First-principles data

DFT (PBEsol) run on rhombohedral IrCa₄O₆ [R3̄c], substitutional P impurity at the O site, doped with 4.17% phosphorus finished: total magnetic moment per cell = 1 μ_B, maximum atom-resolved spin moment = 0.282 μ_B
r2SCAN+D3(BJ)-ATM run on monoclinic CsClF₂ [C2/m], neutral Cl vacancy, supercell size: 32 atoms finished: total magnetic moment per cell = 1 μ_B, maximum atom-resolved spin moment = 0.295 μ_B
DFT-LDA run on trigonal IrBaSbO₆ [P312], neutral H at an interstitial site, supercell size: 27 atoms finished: total magnetic moment per cell = 5.003 μ_B, maximum atom-resolved spin moment = 0.998 μ_B
DFT (PBEsol) run on triclinic silicon(IV) oxide (SiO₂) [P1], substitutional vanadium impurity at the Si site (site 2 of 4), 1 in every 16 substituted finished: total magnetic moment per cell = 1 μ_B, maximum atom-resolved spin moment = 0.748 μ_B
TASK run on β-NaFeO2-type magnesium silicon nitride, substitutional Ir impurity at the Mg site, 1 in every 8 substituted finished: total magnetic moment per cell = 0.999 μ_B, maximum atom-resolved spin moment = 0.676 μ_B
r2SCAN meta-GGA run on spinel nickel orthogermanate, substitutional As impurity at the Ge site, 1 in every 4 substituted finished: total magnetic moment per cell = 15.04 μ_B, maximum atom-resolved spin moment = 1.656 μ_B
DFT (PBEsol) run on orthorhombic distrontium stannate (Sr₂SnO₄) [Cmce], substitutional As impurity at the O site (4-fold site), 1 in every 16 substituted (remark: doubtful) finished: total magnetic moment per cell = 0.333 μ_B, maximum atom-resolved spin moment = 0.092 μ_B
r2SCAN+D3(BJ) run on orthorhombic silicon(II) chloride (SiCl₂) [Pnma], neutral Si-on-Cl antisite defect (site 1 of 2), supercell size: 24 atoms finished: total magnetic moment per cell = 1 μ_B, maximum atom-resolved spin moment = 0.358 μ_B